Simulation summary

As4 Ba1 F16 Sr1 (C2/m, No. 12) by rev-vdW-DF2 -> directional harmonic mean hole mass ⟨1/m_h*⟩⁻¹ 4.805 m₀
SrZn2Sn2 (P21/m), (010) surface, 9.0 Å film by r2SCAN+SOC -> E_surf 0.64 J/m2
BaAg2SiSTe3 (Cm), Ga substituting for Si, 1 in 4 by HSE06 -> ΔE_sub 0.17 eV
ordered Zr0.25Ti0.75Se2, two-dimensional (2D) nanosheet by LDA (remark: doubtful: the k-points may have missed a band edge, or a crossing of bands) -> VBM depth below vacuum 5.56 eV
KCaAs (P4/nmm), neutral K vacancy, 24-atom cell, from the pure elements by PET-OMat-S (machine-learned potential) -> formation energy E_f 1.42 eV
Hf1 Mo4 Ta5 (P4/mmm, No. 123) by r2SCAN+rVV10 -> average volume per atom 17.2 Å^3/atom
Ag1 Pt1 Y2(110) slab (P4/mmm, No. 123), thickness t = 9.9 Å by r2SCAN+SOC -> WF 3.19 eV
Fe5 Ni4 (I4/mmm, No. 139) by r2SCAN -> electronic DOS in a window of about ±0.4 eV centered on the Fermi energy 0.651 states/eV per atom, spin polarization near E_F -59.22 %, max. atomic spin moment m_s 3.026 Bohr magnetons
Al2 C4 W3 Zr3 (P-3m1, No. 164), Hf dopant on a W site (6-fold site), 1 out of 12 by HSE06 (remark: doubtful) -> ΔE_sub -2.35 eV
Hf1 N1 Zr2(11-20) slab (R-3m, No. 166), thickness t = 8.0 Å by LDA -> WF 2.77 eV
Au2 Sc2 Zn3, (100) surface slab, thickness ≈ 9 Å, indices referred to the ordered cell, Pt substituted for the outermost Au by HISS -> WF 3.48 eV
Ag4 Ca1 Ga2 Zn1(10-10) slab (R-3m, No. 166), thickness t = 3.9 Å by HSE06 -> computed bandgap energy 0.00 eV
Al8 Au1 Ca1 Cu3 (C2/m, No. 12) by MACE-MPA-0 (machine-learned potential) (remark: doubtful: the cell and its end members may not have kept one structure) -> enthalpy of mixing ΔH_mix from the I4/mmm end members CaCu4Al8 and CaAu4Al8 -6.969 meV per atom
Al4 Ni1 Sc1(110) slab (P2_1/m, No. 11), thickness t = 3.8 Å by HSE06 (remark: doubtful) -> electronic DOS in a window of about ±0.2 eV centered on the Fermi energy 0.470 states/eV per atom
Pd1 Se1(101) slab (P4_2/mmc, No. 131), thickness t = 9.5 Å by r2SCAN+SOC -> VBM depth below vacuum 5.35 eV
VTaO4 (P21/c), (010) surface, 4.7 Å film by GAM -> CBM depth below vacuum 5.15 eV